| crystal | case | method | remark | log10 of the surface mass-transport diffusivity δD in cm³/s at 100 °C (across [-110], stoichiometric crystal) | log10 of the surface mass-transport diffusivity δD in cm³/s at 300 °C (across [-110], stoichiometric crystal) | log10 of the surface mass-transport diffusivity δD in cm³/s at 400 °C (across [-110], stoichiometric crystal) |
|---|---|---|---|---|---|---|
| W adatom on the Si/W-terminated (110) surface of C11b WSi2 | ideal truncation of the bulk crystal | r²SCAN + transition-state theory with r²SCAN vibrations | this method missed its lab check on pure metals' adatoms; its lowest form is W on Si's site plus Si adatom; uses lower magnetic states in which it wasn't relaxed; this ideal face wouldn't be stable in equilibrium; may not be converged with the cell's size | -65.1 | -45.8 | -40.4 |